4H-SiC (P63mc), B on C's site next to F on C's site, 4H polytype, charge +1, spin 1/2, on the quasi-cubic site of C and the quasi-cubic site of C, about C1 symmetry, nucleus: C with 4 Si at 1.84 to 1.89 Å, 1.84 Å from the atom with the most spin by DFT-HSE06 (remark: this charge is never the stable one) → isotropic ¹³C hyperfine coupling constant 8.13 MHz, axial component b of the carbon-13 hyperfine tensor (A∥ = a + 2b) 3.24 MHz, spin density integrated over the atom's Voronoi cell 0.034 electrons, site-projected net spin of s character (PAW sphere) 0.001 electrons, spin-up minus spin-down p occupation in the atom's PAW sphere 0.011 electrons